{"compound": "aqueous [Ge(H2PO4)(OH)(H2O)]", "system": "trigonal pyramidal, singlet, ligand bound by 1 phosphoryl O, protonated at phosphoryl O ×2; ligand, in any protonation state: phosphate", "method": "B3LYP-D4/C-PCM with no outer waters", "germanium–phosphoryl O bond length [Å]": 1.950, "bond distance between germanium and the hydroxyl oxygen [Å]": 1.875, "Ge–OH2 bond length [Å]": 2.191}